Simulation summary

compound & symmetry & case & functional & result \\
\hline
TiNi4Al5 & P4/mmm & (110) surface, 8.0 Å film & r2SCAN+rVV10 & electronic DOS in a window of about ±0.2 eV centered on the Fermi energy 0.546 states/eV per atom \\
monoclinic HfSbTe$_{4}$ & #12 & ultrathin sheet, 1 layer & vdW-DF3-opt2 & electronic DOS in a window of about ±0.2 eV centered on the Fermi energy 0.420 states/eV per atom \\
AuAg2In & I4/mmm & (100) surface, 6.1 Å film & r2SCAN meta-GGA & electronic DOS in a window of about ±0.2 eV centered on the Fermi energy 0.316 states/eV per atom \\
Sc4C2F3 & P-3m1 & sheet, 1 layer & r2SCAN meta-GGA & electronic DOS in a window of about ±0.2 eV centered on the Fermi energy 0.299 states/eV per atom \\
tetragonal NdCuAl$_{3}$ & #107 & - & BEEF-vdW & electronic DOS in a window of about ±0.2 eV centered on the Fermi energy 1.120 states/eV per atom; degree of spin polarisation around E$_{F}$ 68.34 %; highest spin magnetic moment among all atomic sites 3.090 μB \\
monoclinic HfZrCoSi$_{2}$ & #12 & (010) surface, 5.8 Å film & r2SCAN meta-GGA & electronic DOS in a window of about ±0.2 eV centered on the Fermi energy 0.865 states/eV per atom \\
NbNiTe5 & Cmcm & sheet, 1 layer & r2SCAN meta-GGA & electronic DOS in a window of about ±0.2 eV centered on the Fermi energy 0.276 states/eV per atom \\
YPdBC & - & slab cut parallel to the (100) plane, about 9 Å thick (on the ordered crystal's own axes) & DFT (PBEsol) & electronic DOS in a window of about ±0.2 eV centered on the Fermi energy 0.233 states/eV per atom \\
orthorhombic TaWMo$_{2}$ & #71 & (010) surface, 9.0 Å film & DFT (PBEsol) & electronic DOS in a window of about ±0.2 eV centered on the Fermi energy 0.713 states/eV per atom \\
rhombohedral TaNb$_{2}$WC$_{4}$ & #160 & (11$\bar{2}$0) surface, 7.8 Å film & rev-vdW-DF2 & electronic DOS in a window of about ±0.2 eV centered on the Fermi energy 0.455 states/eV per atom \\
ScAuAg & - & slab cut parallel to the (100) plane, about 9 Å thick, with Pd for the outermost Ag & mTASK & electronic DOS in a window of about ±0.2 eV centered on the Fermi energy 0.610 states/eV per atom \\
Ta3Nb4Rh & - & (110) film, about 9 Å thick & HSE06 hybrid DFT & electronic DOS in a window of about ±0.2 eV centered on the Fermi energy 0.844 states/eV per atom \\